## hafnium zirconium niobium nitride (HfZr3Nb4N8) (space group P-6m2)
PBE results
remark: doubtful: it includes the strain energy of another functional's geometry
ΔH_mix relative to ZrNbN2 (P3m1) and HfNbN2 (P3m1): 0.405 meV atom⁻¹